r2SCAN+D3(BJ) gives Ga4In2Se3Te3 (space group Cm, monoclinic) an avg. interlayer spacing of 7.487 angstrom.